Al(Cu) Σ11 (113)/[1-10] symmetric tilt grain boundary, fcc Al host with Cu at the boundary, on the most open Al site of the GB, 1 solute/0.93 nm² | r2SCAN (remark: this method missed its lab check) | impurity segregation energy with respect to the substitutional position in bulk Al (negative = attractive): 0.18 eV